Computed values

When Ni2Cl5F3 [Cm] is calculated with PBEsol (remark: not the ground state), the average Ni-site bond length (first coordination sphere) is 2.063 angstrom.